Fe2Ni13O16 [C2/m]; HSE; maximum local magnetic moment 4.01 μ_B; net magnetization 0.32 T; ferromagnetic stabilization energy relative to the lowest competing magnetic order -103 meV per magnetic atom
Tl2Ba5Mn5(SO4)12 [P2]; r2SCAN+U (remark: the magnetic order is undecided); maximum local magnetic moment 4.29 μ_B
V2SrO5 [Pmmn]; HSE; maximum local magnetic moment 0.70 μ_B; net magnetization 0.00 T; ferromagnetic stabilization energy relative to the lowest competing magnetic order -13 meV per magnetic atom
Gd2VO2Se2 [R-3m]; r²SCAN; maximum local magnetic moment 6.86 μ_B; net magnetization 0.00 T; ferromagnetic stabilization energy relative to the lowest competing magnetic order -33 meV per magnetic atom
Ni4C [Pmma]; r²SCAN (remark: the magnetic order is undecided); maximum local magnetic moment 0.75 μ_B; net magnetization 0.23 T; absolute spin polarisation at the Fermi level 40 %; ferromagnetic stabilization energy relative to the lowest competing magnetic order -2 meV per magnetic atom
VCrMg2N4 [P2/m]; r²SCAN; maximum local magnetic moment 2.10 μ_B; net magnetization 0.00 T; absolute spin polarisation at the Fermi level 0.00 %; ferromagnetic stabilization energy relative to the lowest competing magnetic order -63 meV per magnetic atom
Os5Gd2NaSi5 [P4/nmm]; r²SCAN (remark: the magnetic order is undecided); maximum local magnetic moment 7.09 μ_B; net magnetization 0.74 T; absolute spin polarisation at the Fermi level 4 %; ferromagnetic stabilization energy relative to the lowest competing magnetic order 0.0 meV per magnetic atom
Sn6RhAuBi4Y4O28 [P1]; r2SCANh; maximum local magnetic moment 0.46 μ_B; net magnetization 0.00 T
CuGeO3 (copper metagermanate) [C2/m]; r2SCAN+U; maximum local magnetic moment 0.74 μ_B; net magnetization 0.00 T; ferromagnetic stabilization energy relative to the lowest competing magnetic order -14 meV per magnetic atom
TiVO4 [C2/m]; r²SCAN (remark: the magnetic order is undecided); maximum local magnetic moment 0.70 μ_B; net magnetization 0.17 T; ferromagnetic stabilization energy relative to the lowest competing magnetic order 0.0 meV per magnetic atom
TaCu16Y7O32 [C2]; r2SCANh (remark: the magnetic order is undecided); maximum local magnetic moment 0.67 μ_B; net magnetization 0.00 T; ferromagnetic stabilization energy relative to the lowest competing magnetic order -1 meV per magnetic atom
Fe10Ca2O17 [P321]; r2SCAN+U; maximum local magnetic moment 3.94 μ_B; net magnetization 0.00 T; ferromagnetic stabilization energy relative to the lowest competing magnetic order -211 meV per magnetic atom
CaNi2O3(O2) [Pmmn]; r2SCAN+U; maximum local magnetic moment 0.97 μ_B; net magnetization 0.00 T; ferromagnetic stabilization energy relative to the lowest competing magnetic order -9 meV per magnetic atom
SnNi2Co15 [P4/nmm]; r²SCAN (remark: the magnetic order is undecided); maximum local magnetic moment 1.98 μ_B; net magnetization 1.59 T; absolute spin polarisation at the Fermi level 56 %; ferromagnetic stabilization energy relative to the lowest competing magnetic order 0.0 meV per magnetic atom
Ir2FeMg [P4/mmm]; r²SCAN; maximum local magnetic moment 3.46 μ_B; net magnetization 0.00 T; absolute spin polarisation at the Fermi level 0.00 %; ferromagnetic stabilization energy relative to the lowest competing magnetic order -30 meV per magnetic atom
Ni2Co3Ge3B [P63/mcm]; r²SCAN; maximum local magnetic moment 0.89 μ_B; net magnetization 0.00 T; absolute spin polarisation at the Fermi level 0.00 %; ferromagnetic stabilization energy relative to the lowest competing magnetic order -37 meV per magnetic atom